{"formula": "Ge2SiC", "sg": "R3m", "case": "(11-20) surface, 7.1 Å film", "xc": "DFT (PBEsol)", "mean density of states in a window of roughly ±0.2 eV centred on EF [states/eV per atom]": 0.233}
{"formula": "vulcanite copper monotelluride", "sg": "Pmmn, #59", "case": "nanosheet, 1 monolayer", "xc": "DFT-LDA", "mean density of states in a window of roughly ±0.2 eV centred on EF [states/eV per atom]": 0.343}
{"formula": "tetragonal SrPdPtAs2", "sg": "P4/nmm, #129", "case": "(110) face, 4.4 Å thin film", "xc": "DFT (PBE)", "mean density of states in a window of roughly ±0.2 eV centred on EF [states/eV per atom]": 0.590}
{"formula": "layered perovskite Sr2VO4", "xc": "AM05", "mean density of states in a window of roughly ±0.2 eV centred on EF [states/eV per atom]": 0.320, "spin polarization around the Fermi energy [%]": 80.11, "maximum atom-resolved spin moment [μB]": 0.697}
{"formula": "monoclinic HfWNi4", "sg": "C2/m, #12", "case": "(100) face, 11.7 Å thin film", "xc": "DFT (PBEsol)", "mean density of states in a window of roughly ±0.2 eV centred on EF [states/eV per atom]": 0.694}
{"formula": "gallium bismuthide (GaBi)", "case": "slab model of the (110) surface, thickness: approx. 11 Å", "xc": "DFT (PBE)", "remark": "doubtful", "mean density of states in a window of roughly ±0.2 eV centred on EF [states/eV per atom]": 0.051}
{"formula": "Al", "sg": "Fm-3m", "case": "(001) surface, 6.0 Å film", "xc": "r2SCAN+D4", "remark": "doubtful", "mean density of states in a window of roughly ±0.2 eV centred on EF [states/eV per atom]": 0.327}
{"formula": "tetragonal NaBi", "sg": "P4/mmm, #123", "case": "(110) face, 9.6 Å thin film", "xc": "r2SCAN+rVV10", "mean density of states in a window of roughly ±0.2 eV centred on EF [states/eV per atom]": 0.385}
{"formula": "lautite (CuAsS)", "case": "(010) face, 7.5 Å thin film", "xc": "PBE+D3(BJ)", "mean density of states in a window of roughly ±0.2 eV centred on EF [states/eV per atom]": 0.306}
{"formula": "tetrataenite (FeNi)", "case": "(110) face, 5.2 Å thin film", "xc": "DFT (PBEsol)", "mean density of states in a window of roughly ±0.2 eV centred on EF [states/eV per atom]": 0.990, "spin polarization around the Fermi energy [%]": -65.02, "maximum atom-resolved spin moment [μB]": 2.942}
{"formula": "monoclinic TaMoSe4", "sg": "Cm, #8", "xc": "DFT (r2SCAN)", "mean density of states in a window of roughly ±0.2 eV centred on EF [states/eV per atom]": 0.499}
{"formula": "ZrTiSi4", "sg": "F222", "xc": "optB88-vdW", "mean density of states in a window of roughly ±0.2 eV centred on EF [states/eV per atom]": 0.364}
{"formula": "orthorhombic HfVB2", "sg": "Pmn21, #31", "case": "(110) face, 8.2 Å thin film", "xc": "DFT (PBEsol)", "mean density of states in a window of roughly ±0.2 eV centred on EF [states/eV per atom]": 0.542}
{"formula": "gamma-CuTi-type ZrAg", "case": "(001) face, 19.6 Å thin film", "xc": "DFT (r2SCAN)", "mean density of states in a window of roughly ±0.2 eV centred on EF [states/eV per atom]": 0.875}
{"formula": "orthorhombic Ni2CuAl3", "sg": "Cmmm, #65", "case": "(010) face, 18.4 Å thin film", "xc": "DFT (PBE)", "mean density of states in a window of roughly ±0.2 eV centred on EF [states/eV per atom]": 0.339}
{"formula": "WGeSi", "case": "(001) film, about 12 Å thick ({110} on the underlying tetragonal axes)", "xc": "DFT (PBE)", "mean density of states in a window of roughly ±0.2 eV centred on EF [states/eV per atom]": 0.627}
{"formula": "HfTi2", "case": "slab model of the (100) surface, roughly 7 Å in thickness, corresponding to a {111} face of the cubic parent", "xc": "DFT (PBE)", "mean density of states in a window of roughly ±0.2 eV centred on EF [states/eV per atom]": 1.775}
{"formula": "Ag2CuSn", "sg": "Pmn21", "case": "(100) surface, 6.9 Å film", "xc": "DFT (r2SCAN)", "remark": "doubtful", "mean density of states in a window of roughly ±0.2 eV centred on EF [states/eV per atom]": 0.312}
{"formula": "monoclinic FeMoSi2", "sg": "P21, #4", "case": "(100) face, 9.3 Å thin film", "xc": "DFT (PBE)", "mean density of states in a window of roughly ±0.2 eV centred on EF [states/eV per atom]": 0.797, "spin polarization around the Fermi energy [%]": 2.37, "maximum atom-resolved spin moment [μB]": 1.754}
{"formula": "LuSc2N3", "sg": "P-3m1", "case": "(10-10) surface, 11.2 Å film", "xc": "DFT (PBEsol)", "mean density of states in a window of roughly ±0.2 eV centred on EF [states/eV per atom]": 0.239}
{"formula": "NbWS4", "sg": "Pm", "case": "sheet, 4 layers", "xc": "DFT-LDA", "mean density of states in a window of roughly ±0.2 eV centred on EF [states/eV per atom]": 0.480}
{"formula": "tetragonal Zr3Si2", "sg": "P4/mbm, #127", "xc": "DFT (PBE)", "mean density of states in a window of roughly ±0.2 eV centred on EF [states/eV per atom]": 0.768}
{"formula": "rhombohedral PtAg3Cu4", "sg": "R3m, #160", "case": "(11-20) face, 6.8 Å thin film", "xc": "DFT (PBEsol)", "mean density of states in a window of roughly ±0.2 eV centred on EF [states/eV per atom]": 0.331}
{"formula": "cobalt monosilicide (CoSi)", "case": "slab model of the (001) surface, approx. thickness 9 Å, Fe instead of the outermost Co", "xc": "DFT (PBEsol)", "mean density of states in a window of roughly ±0.2 eV centred on EF [states/eV per atom]": 0.708, "spin polarization around the Fermi energy [%]": -16.27, "maximum atom-resolved spin moment [μB]": 0.787}
{"formula": "monoclinic HfZr5N6", "sg": "C2/m, #12", "case": "(100) face, 20.7 Å thin film", "xc": "DFT (r2SCAN)", "remark": "doubtful: the k-mesh, or the interpolation on it, may be too coarse", "mean density of states in a window of roughly ±0.2 eV centred on EF [states/eV per atom]": 0.334}
{"formula": "Cu", "case": "(111) film, about 10 Å thick, with In for the outermost Cu", "xc": "DFT (r2SCAN)", "mean density of states in a window of roughly ±0.2 eV centred on EF [states/eV per atom]": 0.272}
{"formula": "L12-ordered Fe3Pt", "case": "(111) face, 6.4 Å thin film", "xc": "DFT (PBEsol)", "mean density of states in a window of roughly ±0.2 eV centred on EF [states/eV per atom]": 1.315, "spin polarization around the Fermi energy [%]": -63.74, "maximum atom-resolved spin moment [μB]": 2.801}
{"formula": "hexagonal Mg3Au", "sg": "P63/mmc, #194", "case": "(0001) face, 12.9 Å thin film", "xc": "DFT-LDA", "mean density of states in a window of roughly ±0.2 eV centred on EF [states/eV per atom]": 0.317}
{"formula": "layered LiMoO2", "sg": "R-3m, #166", "case": "(11-20) face, 4.1 Å thin film", "xc": "DFT (PBE)", "mean density of states in a window of roughly ±0.2 eV centred on EF [states/eV per atom]": 0.494}
{"formula": "TiRuNiAl", "sg": "P4mm", "case": "(110) surface, 6.4 Å film", "xc": "DFT (PBE)", "mean density of states in a window of roughly ±0.2 eV centred on EF [states/eV per atom]": 0.478}
{"formula": "Mn3Ni6InGa2", "sg": "P-3m1", "case": "(10-10) surface, 10.8 Å film", "xc": "DFT (r2SCAN)", "mean density of states in a window of roughly ±0.2 eV centred on EF [states/eV per atom]": 0.573, "spin polarization around the Fermi energy [%]": -25.62, "maximum atom-resolved spin moment [μB]": 3.983}
{"formula": "TiSSe", "sg": "P63mc", "case": "sheet, 3 layers", "xc": "DFT-LDA", "mean density of states in a window of roughly ±0.2 eV centred on EF [states/eV per atom]": 0.272}